Relaxed structures from a DFT study of In on Al's site near the interface of Al2O3 on As-terminated In0.5Ga0.5As(001)

They can include metastable forms and reference structures, such as a clean host or a free molecule. Learned potentials proposed many of the starting structures, and made any amorphous part.

A periodic cell (Al57As56Ga24H4In25O81, charge -2), relaxed in r2SCAN:
247
Lattice="11.849 0 0 0 11.7451 0 -0.5169 -0.4714 31.2563" pbc="T T T"
As 3.936 4.665 0.047
As 1.016 0.629 0.277
As 8.201 7.625 0.296
As 8.777 1.669 0.407
As 10.655 4.719 0.404
H 5.233 5.364 0.396
As 0.64 6.411 0.479
As 3.601 9.383 0.622
As 9.743 9.528 0.671
In 6.342 2.545 1.175
In 5.911 8.657 1.53
In 11.707 2.583 1.554
Ga 2.846 11.509 1.627
Ga 2.637 5.651 1.812
Ga 9.073 5.808 1.909
In -0.012 8.525 1.888
Ga 8.864 11.549 1.882
As 4.399 1.348 2.876
As 7.467 4.202 3.016
As 4.259 7.108 3.118
As 1.468 4.013 3.227
As 7.379 10.073 3.245
As 1.546 10.08 3.289
As 10.277 1.243 3.37
As 10.246 7.203 3.515
Ga 3.027 2.686 4.534
Ga 8.795 2.761 4.607
In 5.825 5.588 4.554
Ga 2.935 8.569 4.641
In 5.752 11.624 4.576
In -0.015 5.546 4.747
Ga 8.75 8.649 4.773
In -0.035 11.494 4.81
As 1.638 1.271 6.13
As 7.404 1.286 6.094
As 4.271 4.159 6.124
As 1.552 7.122 6.145
As 7.361 7.105 6.122
As 4.245 10.104 6.123
As 10.121 4.184 6.183
As 10.135 10.08 6.239
In -0.049 2.709 7.547
In 5.845 2.72 7.614
Ga 2.894 5.647 7.563
Ga 8.765 5.701 7.592
In -0.083 8.567 7.617
In 5.822 8.625 7.586
Ga 2.908 11.544 7.62
Ga 8.765 11.597 7.591
As 4.244 1.275 9.128
As 10.158 1.293 9.052
As 1.498 4.221 9.055
As 7.404 4.243 9.09
As 4.214 7.139 9.051
As 10.116 7.153 9.105
As 1.505 10.084 9.081
As 7.41 10.119 9.072
Ga 2.856 2.775 10.522
Ga 8.807 2.782 10.493
In -0.147 5.643 10.524
In 5.78 5.702 10.549
Ga 2.846 8.579 10.515
Ga 8.768 8.674 10.542
In -0.107 11.567 10.516
In 5.849 11.564 10.588
As 1.445 1.357 11.982
As 7.445 1.377 12.008
As 1.421 7.141 11.989
As 7.365 7.203 12.003
As 4.24 10.026 11.984
As 10.146 10.145 12.031
As 4.181 4.239 12.056
As 10.132 4.181 12.051
Ga 2.852 -0.177 13.283
Ga 8.713 5.699 13.396
Ga 8.843 -0.029 13.46
In 5.861 2.833 13.515
Ga 2.711 5.656 13.473
In -0.139 8.623 13.483
In -0.112 2.763 13.59
In 5.805 8.623 13.576
As 4.175 1.267 14.757
As 1.435 10.268 14.798
As 4.041 7.117 14.935
As 10.022 7.125 14.881
As 7.494 10.246 14.862
As 7.355 4.419 15.044
As 10.162 1.343 15.148
As 1.424 4.239 15.139
Ga 2.755 8.797 16.22
In 5.757 -0.122 16.262
Ga 8.841 8.771 16.326
Ga 2.808 2.512 16.402
Ga 8.75 2.959 16.456
In 11.54 5.74 16.504
In -0.075 -0.223 16.625
In 5.534 5.693 16.57
As 6.636 7.931 17.506
As 0.744 7.957 17.523
As 4.742 9.615 17.675
H 8.437 0.388 17.789
As 2.108 0.616 17.785
As 7.339 1.435 17.752
As 4.534 3.53 17.786
As 10.665 9.479 17.957
As 10.002 4.479 18.269
H 1.139 7.719 18.965
Al 2.968 4.048 19.446
O 1.359 4.748 19.722
O 9.574 -0.221 19.769
O 6.887 5.901 19.844
Al -0.136 3.701 19.887
Al 6.972 7.822 19.915
O 0.076 1.931 19.997
Al 8.651 5.695 20.014
O 7.062 9.548 20.112
In 5.2 10.697 20.099
Al 1.805 1.004 20.186
Al 7.444 1.807 20.194
O 3.87 0.527 20.425
O 8.808 7.462 20.397
Al 10.443 1.051 20.497
O 9.133 2.35 20.51
O 3.782 5.263 20.539
Al 8.24 10.746 20.538
O 2.686 2.707 20.727
O 6.038 2.826 20.703
O 6.978 0.232 20.792
Al 4.415 2.084 20.824
Al 5.451 5.79 20.873
Al 2.06 5.916 21.032
O 5.428 7.554 21.069
O 1.115 -0.127 21.323
O 2.565 7.581 21.412
O 11.125 3.877 21.589
O 8.718 4.965 21.648
O 0.309 6.446 21.57
Al 9.781 8.308 21.679
O 11.471 8.937 21.869
O 9.061 9.941 21.904
Al 9.304 3.316 22.024
Al 4.096 8.305 22.042
O 4.521 10.026 22.028
O 10.473 0.78 22.283
O 6.202 5.164 22.395
Al 1.002 7.885 22.422
Al 0.577 10.433 22.425
O 4.383 2.749 22.529
Al 6.15 3.37 22.475
O 1.932 4.86 22.498
O 7.745 2.551 22.627
Al 0.121 5.052 22.614
Al 2.669 3.298 22.721
Al 7.877 5.928 22.956
O 9.219 7.217 22.998
O 1.817 9.406 23.107
Al 11.387 1.894 23.323
O 1.202 2.51 23.282
Al 9.658 10.906 23.258
Al 4.711 11.008 23.537
O 10.041 3.01 23.676
O 4.046 7.699 23.734
O 5.815 0.789 23.752
O 11.332 10.778 23.858
O 8.403 0.11 24.04
O 3.469 0.566 24.104
Al 7.372 1.554 24.077
O 1.185 7.252 24.084
O 7.032 7.112 24.204
O 6.107 3.165 24.314
O 11.346 5.203 24.282
O 6.06 10.056 24.341
O 8.254 4.879 24.415
Al 4.578 1.985 24.468
O 8.968 9.513 24.531
O 3.182 3.373 24.61
Al 8.724 7.791 24.626
Al 2.514 8.563 24.583
Al 5.351 7.187 24.796
O 3.689 9.997 24.839
Al 9.904 4.299 24.9
O -0.04 1.458 24.991
Al 7.621 10.521 24.964
Al 1.48 2.48 25.172
Al 6.658 4.591 25.189
O 5.115 5.481 25.31
Al 0.79 5.996 25.323
Al -0.181 -0.211 25.42
Al 2.953 -0.246 25.654
Al 3.565 4.666 25.832
O 7.75 1.652 25.916
O 2.475 5.982 25.917
O 9.456 7.044 25.973
Al 5.234 9.888 25.967
O 1.298 10.817 25.963
O 0.911 3.845 26.14
O 2.397 1.385 26.236
O 4.875 2.085 26.299
O 5.275 8.128 26.291
O 2.15 8.502 26.328
O 9.788 3.463 26.442
O 10.259 0.111 26.473
Al 9.403 1.691 26.648
O 7.009 10.292 26.59
O 6.807 4.067 26.826
O 0.232 6.741 26.83
O 4.358 11.188 26.837
Al 6.462 2.319 26.98
Al 10.554 7.581 27.2
O 11.078 9.291 27.238
Al 1.071 9.624 27.362
Al 3.373 2.105 27.535
O 3.316 3.921 27.466
Al 2.067 7.041 27.462
Al 1.072 3.765 27.913
Al 5.163 7.671 28.029
Al 10.529 10.851 27.973
O 3.764 6.621 28.204
Al 9.631 3.748 28.326
Al 7.58 10.085 28.267
O 9.258 1.995 28.388
Al 6.697 4.889 28.39
O 6.538 6.626 28.41
O 8.278 8.534 28.435
O 0.359 11.176 28.377
O 1.702 2.174 28.555
O 11.302 4.17 28.623
O 1.578 5.435 28.628
Al 4.661 11.292 28.616
O 6.764 2.117 28.696
O 1.694 8.497 28.669
O 4.65 9.223 28.722
O 8.952 11.163 28.657
O 8.416 4.97 28.775
O 10.293 6.825 28.805
O 4.316 1.393 28.856
Al 3.517 5.032 29.005
O 6.446 11.253 29.017
O 5.27 4.224 29.134
Al 8.387 6.911 29.096
O 2.882 11.062 29.12
Al 1.466 0.499 29.344
Al 7.93 0.837 29.325
Al -0.15 5.788 29.338
Al 3.017 9.309 29.564
Al 5.333 2.522 29.828
H 9.559 9.386 30.497

A periodic cell (Al57As56Ga24H4In25O81, charge -1, net moment 1 μB), relaxed in r2SCAN:
247
Lattice="11.849 0 0 0 11.7451 0 -0.5169 -0.4714 31.2563" pbc="T T T"
As 0.942 0.739 0.231
As 4.103 4.711 0.19
As 8.108 7.696 0.243
As 7.982 2.033 0.254
As 10.625 4.799 0.381
H 5.23 5.712 0.397
As 0.648 6.483 0.478
As 3.488 9.364 0.641
As 9.598 9.67 0.623
In 5.812 8.703 1.546
In 11.795 2.748 1.568
In 5.729 2.918 1.607
Ga 2.665 11.474 1.61
Ga 8.565 -0.013 1.717
Ga 8.991 5.907 1.841
Ga 2.608 5.727 1.882
In 11.693 8.602 1.855
As 4.124 1.311 3.003
As 10.096 1.373 3.121
As 7.376 4.382 3.089
As 4.188 7.186 3.17
As 7.276 10.165 3.195
As 1.421 4.117 3.289
As 1.397 10.12 3.29
As 10.135 7.269 3.488
Ga 8.696 2.824 4.563
In 5.672 11.656 4.618
Ga 2.858 2.724 4.661
In 5.723 5.704 4.667
Ga 2.818 8.637 4.661
In 11.604 11.612 4.666
In 11.716 5.639 4.765
Ga 8.658 8.737 4.75
As 1.438 1.289 6.121
As 7.329 1.355 6.071
As 7.292 7.214 6.149
As 4.137 10.152 6.129
As 4.176 4.202 6.157
As 10.025 4.222 6.153
As 1.46 7.18 6.153
As 10.046 10.17 6.193
Ga 8.677 -0.092 7.588
In 5.774 2.767 7.635
In 11.684 2.772 7.578
Ga 2.799 5.7 7.589
Ga 8.683 5.747 7.588
In 5.726 8.698 7.621
In 11.674 8.65 7.604
Ga 2.779 11.586 7.612
As 4.151 1.304 9.095
As 10.07 1.328 9.059
As 1.413 4.266 9.057
As 7.336 4.289 9.091
As 4.138 7.178 9.057
As 10.046 7.199 9.075
As 1.42 10.123 9.087
As 7.336 10.18 9.071
In 11.664 -0.139 10.533
Ga 2.789 2.811 10.514
Ga 8.73 2.817 10.506
In 11.626 5.699 10.528
Ga 2.77 8.614 10.526
Ga 8.7 8.712 10.532
In 5.762 -0.134 10.589
In 5.708 5.738 10.563
As 1.393 1.387 11.973
As 7.376 1.402 12.007
As 10.077 4.209 12.042
As 4.125 4.251 12.048
As 1.364 7.167 11.994
As 7.31 7.234 11.993
As 4.18 10.05 11.979
As 10.081 10.159 12.025
Ga 2.797 -0.152 13.283
Ga 8.659 5.722 13.391
Ga 8.788 -0.012 13.453
In 5.809 2.856 13.525
Ga 2.668 5.673 13.471
In -0.194 8.649 13.489
In -0.159 2.79 13.589
In 5.753 8.646 13.579
As 4.141 1.271 14.758
As 1.387 10.288 14.793
As 4.002 7.126 14.929
As 9.983 7.13 14.875
As 7.45 10.259 14.858
As 7.321 4.43 15.039
As 10.126 1.346 15.128
As 1.393 4.25 15.136
Ga 2.723 8.819 16.213
In 5.717 -0.122 16.28
Ga 8.803 8.776 16.314
Ga 2.782 2.52 16.404
Ga 8.739 2.967 16.442
In 11.515 5.752 16.5
In -0.111 -0.209 16.626
In 5.508 5.704 16.559
As 6.627 7.925 17.504
As 0.709 7.973 17.506
As 7.34 1.428 17.742
As 4.725 9.596 17.685
H 8.436 0.377 17.751
As 2.094 0.612 17.774
As 4.537 3.522 17.77
As 10.625 9.484 17.943
As 10.031 4.456 18.276
H 1.102 7.728 18.948
Al 3.001 4.035 19.452
O 1.395 4.735 19.743
O 9.603 -0.229 19.769
O 6.924 5.882 19.844
Al -0.099 3.685 19.892
Al 7.006 7.802 19.91
O 0.121 1.916 20.013
Al 8.69 5.672 19.998
O 7.097 9.526 20.116
In 5.233 10.685 20.089
Al 1.853 0.98 20.184
Al 7.491 1.784 20.179
O 3.891 0.515 20.42
O 8.846 7.437 20.392
Al 10.486 1.033 20.493
O 9.181 2.331 20.51
Al 8.276 10.724 20.533
O 3.824 5.236 20.557
O 2.727 2.696 20.745
O 6.082 2.807 20.701
O 7.021 0.216 20.8
Al 4.458 2.066 20.812
Al 5.494 5.766 20.878
Al 2.104 5.887 21.054
O 5.471 7.527 21.084
O 1.168 -0.152 21.323
O 2.605 7.551 21.433
O 11.176 3.848 21.608
O 8.767 4.937 21.632
O 0.353 6.414 21.612
Al 9.832 8.276 21.664
O -0.325 8.907 21.875
O 9.114 9.906 21.888
Al 9.361 3.296 22.019
Al 4.139 8.282 22.042
O 4.56 10.004 22.027
O 10.523 0.748 22.285
O 6.256 5.138 22.404
Al 1.047 7.854 22.446
Al 0.642 10.401 22.415
O 4.434 2.707 22.536
Al 6.2 3.341 22.468
O 1.984 4.826 22.523
O 7.799 2.531 22.616
Al 0.177 5.011 22.64
Al 2.711 3.255 22.71
Al 7.94 5.898 22.933
O 9.271 7.183 22.989
O 1.87 9.377 23.121
Al 9.734 10.877 23.222
Al 11.438 1.859 23.33
O 1.256 2.462 23.304
Al 4.767 10.973 23.53
O 5.878 0.75 23.74
O 10.095 2.979 23.685
O 4.094 7.683 23.743
O 11.395 10.746 23.851
O 8.457 0.039 24.002
Al 7.455 1.495 24.022
O 3.524 0.524 24.11
O 1.23 7.239 24.124
O 7.093 7.055 24.242
O 6.155 3.144 24.317
O 11.426 5.156 24.322
O 6.112 10.002 24.334
Al 4.631 1.947 24.431
O 8.322 4.85 24.393
O 9.043 9.452 24.534
O 3.231 3.322 24.619
Al 8.804 7.732 24.629
Al 2.573 8.541 24.591
Al 5.401 7.177 24.8
Al 9.957 4.274 24.904
O 3.752 9.966 24.853
Al 7.688 10.455 24.929
O -0.001 1.42 25.012
Al 6.699 4.62 25.127
Al 1.546 2.423 25.194
O 5.139 5.469 25.282
Al -0.121 -0.261 25.414
Al 0.84 5.992 25.356
Al 3.015 -0.288 25.663
O 7.888 1.653 25.826
Al 3.623 4.619 25.82
O 2.518 5.92 25.962
O 9.569 6.975 25.959
Al 5.3 9.858 25.964
O 1.357 10.759 25.962
O 0.995 3.756 26.204
O 2.461 1.326 26.273
O 4.939 1.987 26.261
O 5.325 8.101 26.316
O 2.227 8.445 26.345
O 10.327 0.053 26.488
O 9.863 3.444 26.456
Al 9.513 1.662 26.618
O 7.088 10.271 26.569
Al 6.552 2.319 26.79
O 6.832 4.079 26.768
O 0.306 6.677 26.918
O 4.411 11.126 26.869
Al 10.606 7.54 27.227
O 11.148 9.243 27.263
Al 1.139 9.565 27.359
Al 3.499 2.039 27.537
O 3.501 3.858 27.461
Al 2.154 6.987 27.49
Al 1.118 3.68 27.96
Al 10.615 10.813 27.989
Al 5.215 7.628 28.051
Al 7.671 10.029 28.234
Al 9.696 3.705 28.32
O 3.843 6.54 28.264
O 9.371 1.933 28.386
Al 6.761 4.841 28.358
O 6.592 6.577 28.404
O 8.369 8.473 28.368
O 0.45 11.125 28.389
O 6.887 2.028 28.46
O 1.833 2.136 28.598
Al 4.741 11.22 28.636
O 11.363 4.117 28.661
O 1.692 5.307 28.695
O 1.765 8.444 28.68
O 9.034 11.115 28.701
O 8.471 4.917 28.756
O 10.336 6.771 28.825
O 4.699 9.167 28.779
O 4.444 1.341 28.903
Al 3.624 4.904 28.985
O 6.534 11.177 29
Al 8.434 6.865 29.08
Al 7.991 0.802 29.222
O 5.417 4.108 29.217
O 2.962 11.038 29.168
Al 1.541 0.464 29.347
Al -0.08 5.75 29.324
Al 3.058 9.278 29.59
Al 5.647 2.365 29.732
H 9.51 9.404 30.451

A periodic cell (Al57As56Ga24H4In25O81, charge -1, net moment 1 μB), relaxed in r2SCAN:
247
Lattice="11.849 0 0 0 11.7451 0 -0.5169 -0.4714 31.2563" pbc="T T T"
As 4.047 4.75 0.155
As 0.973 0.699 0.258
As 8.163 7.678 0.276
As 8.4 1.832 0.38
As 10.649 4.756 0.405
H 5.249 5.65 0.386
As 0.648 6.448 0.48
As 3.543 9.371 0.634
As 9.691 9.6 0.648
In 5.943 2.749 1.314
In 5.865 8.698 1.543
In 11.803 2.693 1.591
Ga 2.743 11.487 1.621
Ga 8.732 11.629 1.807
Ga 2.632 5.729 1.873
Ga 9.03 5.857 1.88
In 11.77 8.556 1.885
As 4.252 1.337 2.928
As 7.394 4.284 3.013
As 10.209 1.307 3.239
As 4.236 7.173 3.166
As 7.337 10.127 3.226
As 1.465 4.095 3.276
As 1.471 10.101 3.297
As 10.186 7.236 3.506
Ga 2.954 2.715 4.603
Ga 8.739 2.794 4.556
In 5.785 5.645 4.604
In 5.72 11.658 4.588
Ga 2.881 8.62 4.666
In 11.719 11.562 4.748
In -0.074 5.608 4.768
Ga 8.708 8.7 4.767
As 1.547 1.293 6.127
As 7.374 1.333 6.076
As 4.233 4.191 6.142
As 7.329 7.165 6.132
As 4.2 10.149 6.126
As 10.065 4.204 6.153
As 1.51 7.163 6.157
As 10.095 10.133 6.218
Ga 8.724 -0.111 7.586
In -0.109 2.751 7.558
In 5.818 2.753 7.624
Ga 2.851 5.681 7.577
Ga 8.724 5.729 7.586
In -0.124 8.621 7.616
In 5.778 8.669 7.6
Ga 2.85 11.579 7.621
As 4.206 1.301 9.112
As 10.117 1.319 9.051
As 1.456 4.251 9.052
As 7.375 4.275 9.09
As 4.18 7.168 9.05
As 10.084 7.182 9.086
As 1.468 10.116 9.084
As 7.377 10.157 9.068
In -0.142 -0.147 10.523
Ga 2.822 2.8 10.518
Ga 8.774 2.808 10.498
In 11.668 5.68 10.526
Ga 2.813 8.606 10.52
Ga 8.735 8.698 10.535
In 5.811 -0.15 10.589
In 5.749 5.731 10.553
As 1.422 1.379 11.979
As 7.415 1.398 12.004
As 10.109 4.203 12.044
As 4.156 4.256 12.046
As 1.395 7.164 11.988
As 7.342 7.225 11.998
As 4.215 10.044 11.979
As 10.118 10.16 12.024
Ga 2.829 -0.16 13.281
Ga 8.691 5.717 13.394
Ga 8.815 -0.016 13.456
In 5.837 2.853 13.517
Ga 2.689 5.673 13.468
In -0.165 8.643 13.488
In -0.132 2.787 13.588
In 5.783 8.642 13.576
As 4.159 1.278 14.753
As 1.42 10.281 14.796
As 4.027 7.126 14.928
As 10.004 7.135 14.88
As 7.474 10.258 14.86
As 7.342 4.431 15.041
As 10.149 1.351 15.133
As 1.412 4.253 15.134
Ga 2.74 8.805 16.217
In 5.738 -0.112 16.265
Ga 8.823 8.78 16.323
Ga 2.797 2.525 16.399
Ga 8.74 2.961 16.449
In 11.528 5.749 16.502
In -0.088 -0.21 16.624
In 5.519 5.699 16.567
As 6.627 7.931 17.503
As 0.731 7.965 17.516
As 7.339 1.43 17.748
As 4.736 9.613 17.671
H 8.436 0.38 17.767
As 2.105 0.621 17.775
As 4.537 3.528 17.775
As 10.651 9.489 17.951
As 10.014 4.462 18.265
H 1.128 7.729 18.957
Al 2.982 4.032 19.449
O 1.373 4.731 19.731
O 9.579 -0.232 19.767
O 6.898 5.885 19.839
Al -0.122 3.683 19.888
Al 6.982 7.805 19.912
O 0.091 1.914 20.003
Al 8.662 5.676 20.005
O 7.07 9.531 20.112
In 5.21 10.678 20.096
Al 1.819 0.985 20.183
Al 7.46 1.79 20.189
O 3.88 0.508 20.417
O 8.82 7.443 20.393
Al 10.456 1.034 20.494
O 9.15 2.335 20.507
O 3.797 5.24 20.548
Al 8.25 10.728 20.535
O 2.704 2.689 20.736
O 6.051 2.809 20.702
O 6.989 0.216 20.792
Al 4.432 2.06 20.825
Al 5.466 5.77 20.874
Al 2.077 5.892 21.043
O 5.444 7.532 21.074
O 1.138 -0.149 21.321
O 2.58 7.556 21.425
O 11.144 3.854 21.596
O 8.735 4.945 21.639
O 0.326 6.421 21.59
Al 9.8 8.286 21.672
O -0.357 8.913 21.874
O 9.08 9.918 21.896
Al 9.326 3.298 22.02
Al 4.113 8.283 22.044
O 4.535 10.005 22.027
O 10.49 0.757 22.282
O 6.223 5.144 22.398
Al 1.019 7.859 22.437
Al 0.606 10.408 22.419
O 4.403 2.716 22.537
Al 6.169 3.349 22.471
O 1.951 4.831 22.51
O 7.765 2.531 22.619
Al 0.142 5.023 22.626
Al 2.685 3.266 22.717
Al 7.902 5.907 22.946
O 9.242 7.192 22.993
O 1.837 9.381 23.116
Al 9.691 10.887 23.24
Al 11.405 1.868 23.327
O 1.224 2.474 23.295
Al 4.735 10.981 23.534
O 10.06 2.987 23.679
O 4.067 7.681 23.741
O 5.842 0.76 23.75
O 11.36 10.759 23.853
O 8.428 0.073 24.026
O 3.493 0.537 24.108
Al 7.406 1.521 24.055
O 1.205 7.232 24.107
O 7.06 7.081 24.221
O 6.128 3.144 24.316
O 11.381 5.17 24.302
O 6.083 10.02 24.337
O 8.28 4.857 24.406
Al 4.602 1.957 24.451
O 9.002 9.479 24.532
O 3.202 3.341 24.616
Al 8.761 7.757 24.626
Al 2.54 8.541 24.587
Al 5.375 7.175 24.799
O 3.716 9.973 24.846
Al 9.924 4.28 24.9
Al 7.651 10.483 24.946
O -0.032 1.437 25.006
Al 1.506 2.446 25.182
Al 6.675 4.59 25.164
O 5.128 5.467 25.301
Al 0.813 5.977 25.343
Al -0.157 -0.24 25.416
Al 2.978 -0.275 25.657
Al 3.593 4.636 25.826
O 7.809 1.642 25.884
O 2.497 5.946 25.944
O 9.508 7.003 25.966
Al 5.262 9.866 25.964
O 1.321 10.783 25.965
O 0.949 3.801 26.17
O 2.421 1.35 26.252
O 4.905 2.028 26.286
O 5.296 8.107 26.306
O 2.183 8.468 26.337
O 9.819 3.448 26.447
O 10.288 0.073 26.483
Al 9.455 1.668 26.631
O 7.044 10.278 26.58
O 6.815 4.06 26.806
Al 6.503 2.305 26.906
O 0.268 6.696 26.88
O 4.377 11.149 26.852
Al 10.58 7.551 27.212
O 11.11 9.258 27.251
Al 1.1 9.588 27.36
Al 3.428 2.066 27.531
O 3.404 3.883 27.466
Al 2.108 7.011 27.475
Al 1.086 3.716 27.936
Al 5.185 7.646 28.042
Al 10.567 10.822 27.981
O 3.798 6.578 28.24
Al 9.655 3.722 28.317
Al 7.62 10.056 28.252
O 9.307 1.959 28.384
Al 6.723 4.863 28.377
O 6.561 6.598 28.414
O 8.316 8.503 28.404
O 0.398 11.142 28.388
O 6.819 2.081 28.612
O 1.761 2.15 28.576
O 11.323 4.139 28.641
Al 4.696 11.247 28.623
O 1.633 5.357 28.67
O 1.724 8.464 28.675
O 8.993 11.132 28.688
O 8.437 4.937 28.775
O 10.31 6.793 28.815
O 4.671 9.192 28.754
O 4.37 1.361 28.875
Al 3.561 4.963 28.993
O 6.485 11.219 29.006
Al 8.407 6.887 29.088
O 2.916 11.045 29.146
O 5.329 4.171 29.179
Al 1.497 0.476 29.343
Al 7.968 0.815 29.284
Al -0.121 5.763 29.33
Al 3.032 9.289 29.577
Al 5.465 2.446 29.781
H 9.542 9.4 30.471

A periodic cell (Al57As56Ga24H4In25O81), relaxed in r2SCAN:
247
Lattice="11.849 0 0 0 11.7451 0 -0.5169 -0.4714 31.2563" pbc="T T T"
As 0.935 0.772 0.209
As 7.941 2.05 0.232
As 4.156 4.718 0.223
As 8.102 7.752 0.239
As 10.639 4.851 0.376
H 5.259 5.746 0.422
As 0.664 6.512 0.423
As 9.58 9.713 0.632
As 3.464 9.395 0.662
In 11.788 2.782 1.552
In 5.784 8.733 1.562
Ga 2.636 11.512 1.61
Ga 8.505 0.013 1.748
In 5.717 2.961 1.683
Ga 8.999 5.967 1.841
In 11.696 8.62 1.832
Ga 2.597 5.744 1.871
As 4.082 1.349 3.023
As 10.059 1.418 3.107
As 7.374 4.448 3.108
As 4.146 7.219 3.181
As 7.221 10.206 3.218
As 1.386 4.16 3.29
As 1.357 10.164 3.29
As 10.121 7.332 3.493
In 5.62 -0.044 4.645
Ga 8.663 2.869 4.573
Ga 2.813 2.775 4.673
In 5.681 5.745 4.68
Ga 2.766 8.678 4.668
In 11.552 11.652 4.662
In 11.684 5.688 4.768
Ga 8.625 8.79 4.755
As 1.372 1.348 6.122
As 7.274 1.417 6.084
As 4.07 10.205 6.145
As 4.12 4.257 6.172
As 9.977 4.285 6.16
As 1.401 7.238 6.173
As 7.238 7.278 6.15
As 9.984 10.237 6.206
Ga 2.703 -0.096 7.622
Ga 8.61 -0.027 7.606
In 11.626 2.832 7.594
Ga 2.74 5.758 7.604
Ga 8.614 5.809 7.593
In 11.604 8.715 7.614
In 5.662 8.753 7.633
In 5.71 2.824 7.652
As 4.067 1.378 9.112
As 9.991 1.409 9.073
As 1.341 4.335 9.076
As 7.258 4.366 9.101
As 4.061 7.249 9.073
As 9.959 7.277 9.086
As 1.331 10.204 9.098
As 7.25 10.252 9.09
In 11.582 -0.049 10.55
Ga 2.706 2.885 10.549
Ga 8.651 2.903 10.521
In 11.544 5.779 10.532
Ga 2.675 8.691 10.528
In 5.663 -0.066 10.61
In 5.631 5.814 10.58
Ga 8.596 8.779 10.555
As 1.291 1.477 12.013
As 7.281 1.487 12.006
As 1.261 7.261 12.004
As 7.199 7.321 12.038
As 4.054 10.13 11.993
As 9.99 10.24 12.027
As 9.98 4.32 12.055
As 4.035 4.351 12.077
Ga 2.678 -0.083 13.322
Ga 8.677 0.056 13.447
Ga 8.56 5.814 13.428
In 5.72 2.937 13.54
Ga 2.559 5.782 13.493
In 11.543 8.733 13.509
In 11.6 2.93 13.605
In 5.59 8.723 13.607
As 4.023 1.364 14.749
As 7.278 10.368 14.845
As 9.866 7.25 14.931
As 1.234 10.372 14.86
As 3.82 7.249 15.011
As 9.995 1.474 15.088
As 7.225 4.523 15.06
As 1.278 4.413 15.167
In 5.615 0.038 16.311
Ga 8.518 8.827 16.288
Ga 2.693 2.669 16.383
Ga 2.559 8.974 16.359
Ga 8.617 3.039 16.477
In -0.209 0.056 16.62
In 5.353 5.754 16.556
In 11.407 5.918 16.584
H 8.379 0.398 17.605
As 6.479 7.953 17.554
As 2.011 0.745 17.747
As 4.533 3.531 17.692
As 4.657 9.687 17.69
As 7.297 1.461 17.793
As 0.418 8.203 17.751
As 10.263 9.774 17.908
As 10.067 4.453 18.279
H 0.712 7.96 19.216
Al 3.106 3.89 19.529
O 1.482 4.636 19.756
O 6.999 5.895 19.814
Al -0.037 3.638 19.906
O 0.071 1.857 19.995
Al 8.743 5.661 20.003
Al 7.001 7.796 19.957
O 8.938 0.203 20.085
O 7.155 9.564 20.124
Al 8.753 10.238 20.089
In 5.168 10.621 20.109
Al 1.92 0.903 20.225
Al 7.559 1.656 20.324
O 3.699 0.402 20.354
O 8.929 7.445 20.384
Al 10.364 1.168 20.51
O 9.206 2.546 20.454
O 6.074 3.039 20.642
O 3.899 5.175 20.551
O 6.208 0.581 20.825
O 2.827 2.601 20.794
Al 4.761 1.712 20.86
Al 5.588 5.633 20.854
Al 2.199 5.793 21.058
O 5.542 7.443 21.099
O 1.145 -0.246 21.3
O 2.684 7.462 21.457
O 11.248 3.785 21.646
O 0.443 6.312 21.636
O 8.814 4.969 21.655
Al 9.992 8.143 21.702
O 9.395 9.836 21.698
O -0.183 8.774 21.877
Al 9.384 3.333 22.028
O 4.582 9.913 22.038
Al 4.212 8.181 22.071
O 10.527 0.768 22.244
Al 6.231 3.327 22.421
Al 0.725 10.295 22.417
O 7.799 2.392 22.478
O 2.103 4.732 22.528
O 6.318 5.126 22.452
Al 1.155 7.736 22.495
O 4.548 2.502 22.568
Al 2.813 3.126 22.628
Al 0.303 4.915 22.674
Al 7.98 5.891 22.966
O 9.356 7.127 23.012
Al 9.788 10.892 23.08
O 1.934 9.282 23.17
Al -0.374 1.858 23.292
O 1.317 2.415 23.284
Al 4.814 10.873 23.547
O 10.081 2.933 23.68
O 4.162 7.607 23.776
O 11.432 10.734 23.78
O 8.489 -0.007 23.889
O 5.948 0.611 23.887
Al 7.497 1.453 23.993
O 3.561 0.439 24.092
O 1.315 7.114 24.172
O 6.274 3.061 24.288
O -0.347 5.065 24.339
O 7.174 7.042 24.256
O 6.156 9.851 24.303
Al 4.689 1.856 24.416
O 8.377 4.812 24.395
O 9.085 9.431 24.427
O 3.313 3.259 24.605
Al 8.875 7.723 24.626
Al 2.646 8.45 24.622
Al 5.487 7.138 24.826
Al 7.72 10.423 24.836
Al 10.006 4.232 24.899
O 3.809 9.895 24.876
O 0.033 1.41 24.988
Al 6.763 4.547 25.114
Al 1.616 2.391 25.159
O 5.223 5.416 25.281
Al -0.076 -0.289 25.353
Al 0.93 5.84 25.419
Al 3.057 -0.348 25.653
O 7.979 1.597 25.793
Al 3.706 4.559 25.808
O 9.649 6.956 25.942
O 1.385 10.717 25.943
O 2.623 5.878 26.01
Al 5.368 9.808 25.96
O 5.001 1.938 26.248
O 1.088 3.758 26.18
O 2.51 1.283 26.252
O 5.395 8.056 26.353
O 2.272 8.4 26.367
O 10.394 0.007 26.462
O 9.932 3.407 26.451
O 7.159 10.269 26.509
Al 9.591 1.62 26.598
Al 6.627 2.25 26.745
O 6.896 4.014 26.759
O 4.46 11.072 26.869
O 0.374 6.577 26.99
Al 10.676 7.497 27.215
O 11.207 9.193 27.257
Al 1.19 9.529 27.359
Al 3.565 1.986 27.509
O 3.58 3.805 27.459
Al 2.246 6.952 27.511
Al 1.189 3.637 27.954
Al 10.675 10.775 27.959
Al 5.282 7.593 28.087
Al 7.724 10.009 28.178
Al 9.758 3.667 28.302
Al 6.819 4.777 28.349
O 3.913 6.505 28.314
O 8.375 8.441 28.343
O 9.441 1.892 28.375
O 6.955 1.97 28.418
O 6.647 6.513 28.424
O 0.503 11.076 28.391
O 1.886 2.091 28.577
O -0.424 4.092 28.639
Al 4.791 11.169 28.631
O 1.78 5.235 28.716
O 1.814 8.402 28.694
O 9.094 11.077 28.676
O 8.527 4.868 28.751
O 10.36 6.75 28.81
O 4.744 9.131 28.815
O 4.495 1.293 28.89
Al 3.689 4.847 28.986
O 6.593 11.139 28.974
Al 8.47 6.836 29.056
Al 8.055 0.762 29.196
O 5.481 4.045 29.232
Al -0.011 5.75 29.23
O 3.006 11.008 29.172
Al 1.585 0.433 29.333
Al 3.094 9.253 29.604
Al 5.72 2.296 29.682
H 9.444 9.481 30.453
